Calculated properties

[PBE+D3] SbB5N6 in Amm2, on the lattice of AlB5N6: theoretical E_gap = 0.00 eV
[DFT-PBEsol] Cu3IrN in Pm-3m: theoretical E_gap = 0.00 eV